{"formula": "La4Bi3N2", "sg": "C2/m", "xc": "r2SCAN+rVV10", "average La Bader charge [e]": 1.65, "average Bi Bader charge [e]": -1.09, "average N Bader charge [e]": -1.65}
{"formula": "Sr2Au5Sn3", "sg": "Ibam, orthorhombic", "xc": "r2SCAN meta-GGA", "ħω_p [eV]": 3.42, "square root of the mean-square Fermi velocity [×10⁵ m/s]": 5.55, "electrical resistivity times electron MFP [×10⁻¹⁶ Ω m²]": 24.8, "minimum plasma energy ħω_p [eV]": 3.15, "ωp,max [eV]": 3.77, "ρλ product along the best axis [×10⁻¹⁶ Ω m²]": 19.8}
{"formula": "MnNi4Zn5", "sg": "P4/mmm, tetragonal", "xc": "r2SCAN meta-GGA", "number of electrons in occupied 3d states per Mn atom": 5.8, "centroid of the occupied Mn 3d PDOS (EF = 0) [eV]": -3.03, "number of electrons in occupied 3d states per Ni atom": 9.1, "centroid of the occupied Ni 3d PDOS (EF = 0) [eV]": -1.80, "number of electrons in occupied 3d states per Zn atom": 10, "centroid of the occupied Zn 3d PDOS (EF = 0) [eV]": -7.47}
{"formula": "SrRu2P2", "sg": "I4/mmm, tetragonal", "xc": "r2SCAN meta-GGA", "imaginary part of the interband dielectric function at 0.5 eV": 11, "imaginary part of the interband dielectric function at 0.75 eV": 10, "imaginary part of the interband dielectric function at 1 eV": 10, "imaginary part of the interband dielectric function at 1.25 eV": 10, "imaginary part of the interband dielectric function at 1.5 eV": 14, "imaginary part of the interband dielectric function at 2 eV": 13}
{"formula": "Ra2LaBiO6", "sg": "R-3", "xc": "r2SCAN meta-GGA", "number of electrons in occupied 5d states per La atom": 1.4, "occupied La 5d band center relative to the valence band maximum [eV]": -1.95, "number of electrons in occupied 4f states per La atom": 0.3, "occupied La 4f band center relative to the valence band maximum [eV]": -0.94, "number of electrons in occupied 6s states per Bi atom": 1.0, "occupied Bi 6s band center relative to the valence band maximum [eV]": -7.77}
{"formula": "Hf9Mo4Fe", "sg": "P63/mmc", "xc": "r2SCAN meta-GGA", "DOS at the Fermi level (SOC included) [per eV per atom]": 0.98}
{"formula": "Tl2CeTmSe4", "sg": "P2/m, monoclinic", "xc": "r2SCAN+rVV10", "volume per atom [Å^3/atom]": 29.3}
{"formula": "BaMg2Pd2Ga2", "sg": "R-3m, rhombohedral", "xc": "r2SCAN meta-GGA", "ratio of absorption cross-section to particle volume for a small sphere suspended in water at wavelengths of 400 to 700 nm [μm²/μm³]": 33, "ratio of absorption cross-section to particle volume for a small sphere suspended in water at wavelengths of 700 to 1350 nm [μm²/μm³]": 5.3}
{"formula": "Ti9Ga2Al", "sg": "P4/mmm", "xc": "r2SCAN meta-GGA", "ρλ along the worst axis [×10⁻¹⁶ Ω m²]": 16.5}
{"formula": "Y4SnGeTe2", "sg": "I-4m2, tetragonal", "xc": "r2SCAN+rVV10", "unscreened free-carrier plasma energy ħω_p [eV]": 1.72, "lowest unscreened intraband plasma energy over electric-field directions [eV]": 1.64, "energy of the lowest-lying plasmon [eV]": 15.07, "solar absorptivity of the opaque material [%]": 59, "luminous transmittance T_lum for a 10 nm thin film [%]": 38, "width of the hyperbolic region [eV]": 0.00}
{"formula": "SrFe12O19 (strontium ferrite)", "sg": "P6_3/mmc, hexagonal", "xc": "r2SCAN+U", "distance to the convex hull [meV/atom]": 1, "theoretical density [g/cc]": 5.07, "measured": "density 5.11 g/cm³ (magnetoplumbite (M-type), 298 K, theoretical density from cell dimensions)"}
{"formula": "MnGa2I2Cl6", "sg": "C2/m, monoclinic", "xc": "r2SCAN+U+rVV10", "average Mn Bader charge [e]": 1.46, "average Ga Bader charge [e]": 1.46, "average I Bader charge [e]": -0.33, "average Cl Bader charge [e]": -0.62}
{"formula": "RbFeRuCl6", "sg": "C2, monoclinic", "xc": "r2SCAN+U+rVV10", "E_form [eV atom⁻¹]": -1.23}
{"formula": "TiVO4", "sg": "P21/c", "xc": "r2SCAN+U shifted to the HSE06 gap", "n(0)": 2.41, "high-frequency dielectric constant": 5.82, "index of refraction n for 589 nm light": 2.61, "long-wavelength refractive-index anisotropy": 0.170, "double refraction for 589 nm light": 0.258, "photon energy at which the direct absorption coefficient reaches 1 μm⁻¹ [eV]": 2.39}
{"formula": "SrC2O2N2", "sg": "R3c", "xc": "r2SCAN + spin-orbit coupling", "valence-band spin splitting [meV]": 0.00, "conduction band spin-splitting energy [meV]": 0.00}
{"formula": "C28H26N4S4", "sg": "P-1, triclinic", "xc": "r2SCAN+rVV10", "average C Bader charge [e]": 0.12, "average H Bader charge [e]": 0.00, "average N Bader charge [e]": -1.24, "average S Bader charge [e]": 0.36}